Computed values

crystal, symmetry, case, theory, "defect's formation energy in mid-gap, under the growth that favours it [eV]"
GaNdO₁₂Pb₂SrTi₃, P1, Ti-site Al, "the study of a defect (r2SCAN, against HSE06's band edges)", -0.01